{"compound": "AuNbTa3", "space_group": "P-1", "method": "DFT (r2SCAN)", "principal component of the electric field gradient at the gold site [×10²¹ V/m²]": -9.39, "EFG asymmetry parameter η at the Au site": 0.36}
{"compound": "Pd3PtV2", "space_group": "Pmm2", "method": "DFT (r2SCAN)", "principal component of the electric field gradient at the platinum site [×10²¹ V/m²]": 11.4, "EFG asymmetry parameter η at the Pt site": 0.23}
{"compound": "CaPtY", "space_group": "C2/m", "method": "DFT (r2SCAN)", "principal component of the electric field gradient at the platinum site [×10²¹ V/m²]": 18.5, "EFG asymmetry parameter η at the Pt site": 0.62}
{"compound": "K3HgBr5", "space_group": "I4/mcm", "method": "r²SCAN+rVV10", "principal component of the electric field gradient at the mercury site [×10²¹ V/m²]": -7.60, "EFG asymmetry parameter η at the Hg site": 0.00, "magnitude of e²qQ/h at the Hg site [MHz]": 71.2, "max. NQR freq. (Hg) [MHz]": 35.6}
{"compound": "PtAuTe4", "space_group": "C2/m", "method": "r²SCAN+rVV10", "principal component of the electric field gradient at the platinum site [×10²¹ V/m²]": 5.25, "EFG asymmetry parameter η at the Pt site": 0.03, "principal component of the electric field gradient at the gold site [×10²¹ V/m²]": -11.2, "EFG asymmetry parameter η at the Au site": 0.21, "magnitude of e²qQ/h at the Au site [MHz]": 148, "max. NQR freq. (Au) [MHz]": 74.6}
{"compound": "In3Mg3Ni2Pt", "space_group": "P-62m", "method": "DFT (r2SCAN)", "principal component of the electric field gradient at the platinum site [×10²¹ V/m²]": 11.5, "EFG asymmetry parameter η at the Pt site": 0.00}
{"compound": "Cl8H2IrK", "space_group": "P-1", "method": "r²SCAN+rVV10", "principal component of the electric field gradient at the iridium site [×10²¹ V/m²]": 24.6, "EFG asymmetry parameter η at the Ir site": 0.77}
{"compound": "AuFr2I7", "space_group": "I4/mmm", "method": "r²SCAN+rVV10", "principal component of the electric field gradient at the gold site [×10²¹ V/m²]": 12.6, "EFG asymmetry parameter η at the Au site": 0.00, "magnitude of e²qQ/h at the Au site [MHz]": 167, "max. NQR freq. (Au) [MHz]": 83.7}
{"compound": "Au2SiY", "space_group": "Cmcm", "method": "DFT (r2SCAN)", "principal component of the electric field gradient at the gold site [×10²¹ V/m²]": -9.31, "EFG asymmetry parameter η at the Au site": 0.94, "magnitude of e²qQ/h at the Au site [MHz]": 123, "max. NQR freq. (Au) [MHz]": 70.1}
{"compound": "Y3Ir2Ge3", "space_group": "Cmcm", "method": "DFT (r2SCAN)", "principal component of the electric field gradient at the iridium site [×10²¹ V/m²]": 25.9, "EFG asymmetry parameter η at the Ir site": 0.09, "magnitude of e²qQ/h at the Ir site [MHz]": 510, "max. NQR freq. (Ir) [MHz]": 256}
{"compound": "SrPtSn", "space_group": "C2/m", "method": "DFT (r2SCAN)", "principal component of the electric field gradient at the platinum site [×10²¹ V/m²]": 30.4, "EFG asymmetry parameter η at the Pt site": 0.54}
{"compound": "Ag2AuBa6Pd", "space_group": "P2_1/c", "method": "DFT (r2SCAN)", "principal component of the electric field gradient at the gold site [×10²¹ V/m²]": 6.95, "EFG asymmetry parameter η at the Au site": 0.41, "magnitude of e²qQ/h at the Au site [MHz]": 92.0, "max. NQR freq. (Au) [MHz]": 47.2}
{"compound": "AuRh2Y", "space_group": "P4/mmm", "method": "DFT (r2SCAN)", "principal component of the electric field gradient at the gold site [×10²¹ V/m²]": -14.7, "EFG asymmetry parameter η at the Au site": 0.00}
{"compound": "VIr4Ga3", "space_group": "I4/mmm", "method": "DFT (r2SCAN)", "principal component of the electric field gradient at the iridium site [×10²¹ V/m²]": 14.3, "EFG asymmetry parameter η at the Ir site": 0.56}
{"compound": "HfPtSc", "space_group": "Pnma", "method": "DFT (r2SCAN)", "principal component of the electric field gradient at the platinum site [×10²¹ V/m²]": 26.4, "EFG asymmetry parameter η at the Pt site": 0.20}
{"compound": "InPdPt2", "space_group": "P4/mmm", "method": "DFT (r2SCAN)", "principal component of the electric field gradient at the platinum site [×10²¹ V/m²]": -9.97, "EFG asymmetry parameter η at the Pt site": 0.06}
{"compound": "VPt6Au", "space_group": "P4/mmm", "method": "DFT (r2SCAN)", "principal component of the electric field gradient at the gold site [×10²¹ V/m²]": 5.90, "EFG asymmetry parameter η at the Au site": 0.00}
{"compound": "6H-Ba3Ir2O9Zn", "method": "DFT (r2SCAN)", "principal component of the electric field gradient at the iridium site [×10²¹ V/m²]": 20.6, "EFG asymmetry parameter η at the Ir site": 0.02}
{"compound": "Sr7YbIr2O12", "space_group": "R32", "method": "DFT (r2SCAN)", "principal component of the electric field gradient at the iridium site [×10²¹ V/m²]": -2.19, "EFG asymmetry parameter η at the Ir site": 0.00, "magnitude of e²qQ/h at the Ir site [MHz]": 43.3, "max. NQR freq. (Ir) [MHz]": 21.7}
{"compound": "Zr2Fe3Ir", "space_group": "R-3m", "method": "DFT (r2SCAN)", "principal component of the electric field gradient at the iridium site [×10²¹ V/m²]": -19.8, "EFG asymmetry parameter η at the Ir site": 0.00, "magnitude of e²qQ/h at the Ir site [MHz]": 390, "max. NQR freq. (Ir) [MHz]": 195}
{"compound": "CaIr2NbTa", "space_group": "I-4m2", "method": "DFT (r2SCAN)", "principal component of the electric field gradient at the iridium site [×10²¹ V/m²]": -26.9, "EFG asymmetry parameter η at the Ir site": 0.07, "magnitude of e²qQ/h at the Ir site [MHz]": 530, "max. NQR freq. (Ir) [MHz]": 265}
{"compound": "Au2Zn", "space_group": "I4/mmm", "method": "DFT (r2SCAN)", "principal component of the electric field gradient at the gold site [×10²¹ V/m²]": 3.28, "EFG asymmetry parameter η at the Au site": 0.00, "magnitude of e²qQ/h at the Au site [MHz]": 43.4, "max. NQR freq. (Au) [MHz]": 21.7}
{"compound": "MgPtSr", "space_group": "Pnma", "method": "DFT (r2SCAN)", "principal component of the electric field gradient at the platinum site [×10²¹ V/m²]": -13.7, "EFG asymmetry parameter η at the Pt site": 0.69}
{"compound": "Au2Pd7Sr3", "space_group": "R-3m", "method": "DFT (r2SCAN)", "principal component of the electric field gradient at the gold site [×10²¹ V/m²]": -25.4, "EFG asymmetry parameter η at the Au site": 0.00, "magnitude of e²qQ/h at the Au site [MHz]": 336, "max. NQR freq. (Au) [MHz]": 168}